DFT results

Q: What does r²SCAN give for Ni₆InAs in P4/mmm?
A: The plasma frequency is 2.38 eV, the rms Fermi velocity is 2.12 ×10⁵ m/s, the resistivity times mean free path is 22.1 ×10⁻¹⁶ Ω m² and the spin polarisation of current is 3 %.

Task: estimate the r²SCAN result for BaMg₂Ga in P4/nmm.
Answer: plasma frequency 3.21 eV, rms Fermi velocity 4.60 ×10⁵ m/s, resistivity times mean free path 23.5 ×10⁻¹⁶ Ω m², lowest plasma frequency 2.20 eV, highest plasma frequency 3.61 eV and resistivity times mean free path along best axis 18.5 ×10⁻¹⁶ Ω m²

Task: estimate the r²SCAN result for Ca₃Au₂Zn₃ in Cmcm.
Answer: plasma frequency 3.54 eV, rms Fermi velocity 4.32 ×10⁵ m/s, resistivity times mean free path 18.8 ×10⁻¹⁶ Ω m², lowest plasma frequency 2.27 eV, highest plasma frequency 4.19 eV and resistivity times mean free path along best axis 13.3 ×10⁻¹⁶ Ω m²

Task: estimate the r²SCAN result for YScAu in Pnma.
Answer: plasma frequency 2.04 eV, rms Fermi velocity 2.68 ×10⁵ m/s, resistivity times mean free path 36.2 ×10⁻¹⁶ Ω m², lowest plasma frequency 1.72 eV, highest plasma frequency 2.38 eV and resistivity times mean free path along best axis 31.6 ×10⁻¹⁶ Ω m²

Task: estimate the r²SCAN result for Zr₃Nb₂Ga₃ in P6₃/mcm.
Answer: plasma frequency 2.52 eV, rms Fermi velocity 3.22 ×10⁵ m/s, resistivity times mean free path 29.3 ×10⁻¹⁶ Ω m², lowest plasma frequency 2.22 eV, highest plasma frequency 3.05 eV and resistivity times mean free path along best axis 24.3 ×10⁻¹⁶ Ω m²

Task: estimate the r²SCAN result for AuGe₁₃Si₁₇P in Pm.
Answer: plasma frequency 1.31 eV, rms Fermi velocity 4.33 ×10⁵ m/s, resistivity times mean free path 133 ×10⁻¹⁶ Ω m², lowest plasma frequency 0.17 eV, highest plasma frequency 2.15 eV and resistivity times mean free path along best axis 50.7 ×10⁻¹⁶ Ω m²

Q: What does r²SCAN give for Sc₂Co₅SnSi₂ in P4/mbm?
A: The plasma frequency is 2.62 eV, the rms Fermi velocity is 3.32 ×10⁵ m/s, the resistivity times mean free path is 26.7 ×10⁻¹⁶ Ω m², the lowest plasma frequency is 1.90 eV, the highest plasma frequency is 3.66 eV and the resistivity times mean free path along best axis is 14.9 ×10⁻¹⁶ Ω m².

Task: estimate the r²SCAN result for YCu₂As₂O₄Se₂ in C2/m.
Answer: plasma frequency 1.74 eV, rms Fermi velocity 2.89 ×10⁵ m/s, resistivity times mean free path 47.4 ×10⁻¹⁶ Ω m², lowest plasma frequency 0.10 eV, highest plasma frequency 2.18 eV and resistivity times mean free path along best axis 29.9 ×10⁻¹⁶ Ω m²

Task: estimate the r²SCAN result for Cu₈GaAl₂ in C2/m.
Answer: plasma frequency 7.45 eV, rms Fermi velocity 9.93 ×10⁵ m/s, resistivity times mean free path 9.18 ×10⁻¹⁶ Ω m², lowest plasma frequency 7.14 eV, highest plasma frequency 7.87 eV and resistivity times mean free path along best axis 8.56 ×10⁻¹⁶ Ω m²

Q: What does r²SCAN give for La₂Pd₆Sb in C2/m?
A: The plasma frequency is 2.92 eV, the rms Fermi velocity is 2.86 ×10⁵ m/s, the resistivity times mean free path is 19.3 ×10⁻¹⁶ Ω m², the lowest plasma frequency is 2.61 eV, the highest plasma frequency is 3.25 eV and the resistivity times mean free path along best axis is 15.3 ×10⁻¹⁶ Ω m².

Q: What does r²SCAN give for Pd₃Ag₁₃ in Amm2?
A: The plasma frequency is 6.90 eV, the rms Fermi velocity is 11.0 ×10⁵ m/s, the resistivity times mean free path is 11.8 ×10⁻¹⁶ Ω m², the lowest plasma frequency is 6.65 eV, the highest plasma frequency is 7.29 eV and the resistivity times mean free path along best axis is 10.8 ×10⁻¹⁶ Ω m².

Task: estimate the r²SCAN result for BaAg₆P₂ in P4/mmm.
Answer: plasma frequency 4.03 eV, rms Fermi velocity 7.35 ×10⁵ m/s, resistivity times mean free path 24.3 ×10⁻¹⁶ Ω m², lowest plasma frequency 3.68 eV, highest plasma frequency 4.65 eV and resistivity times mean free path along best axis 20.5 ×10⁻¹⁶ Ω m²